Tl2InAsS3 (space group #198), temperature: 300, mass of: In, mass: 204.4 by Boltzmann equation in PET-MAD, on a structure that the potential relaxed and DFT didn't, with In's mass set to 204.4 => mean width of the phonons, as a share of their frequency, at 300 K by the Boltzmann equation in a learned potential, with one element's mass changed 9.63 %
Rb2CuVO4 (space group #12), temperature: 300, mass of: Rb, mass: 132.9 by Boltzmann equation in PET-MAD, on a structure that the potential relaxed and DFT didn't, with Rb's mass set to 132.9 => mean width of the phonons, as a share of their frequency, at 300 K by the Boltzmann equation in a learned potential, with one element's mass changed 17.6 %
CaHgSi (space group #216), temperature: 300, mass of: Hg, mass: 112.4 by Boltzmann equation in PET-MAD, on a structure that the potential relaxed and DFT didn't, with Hg's mass set to 112.4 => mean width of the phonons, as a share of their frequency, at 300 K by the Boltzmann equation in a learned potential, with one element's mass changed 9.48 %
Tl2MgSnTe4 (space group #121), temperature: 300, mass of: Tl, mass: 132.9 by Boltzmann equation in PET-MAD, on a structure that the potential relaxed and DFT didn't, with Tl's mass set to 132.9 => mean width of the phonons, as a share of their frequency, at 300 K by the Boltzmann equation in a learned potential, with one element's mass changed 16.1 %
Mn2AlHfSiN5 (space group #4), temperature: 300, grain: 20, mass of: Hf, mass: 40.0 by Boltzmann equation in PET-OMat, on a structure that the potential relaxed and DFT didn't, with Hf's mass set to 40 => mean width of the phonons, as a share of their frequency, at 300 K by the Boltzmann equation in a learned potential, with one element's mass changed 0.92 %, share of the lattice thermal conductivity that is tunnelling between modes at 300 K by the Boltzmann equation in a learned potential, with one element's mass changed 1.84 %, share of the heat-carrying phonons' scattering that is by four-phonon collisions at 300 K by the Boltzmann equation in a learned potential, with one element's mass changed 5.2 %, free path beyond which half of the heat is carried at 300 K by the Boltzmann equation in a learned potential, with one element's mass changed 100.5 nm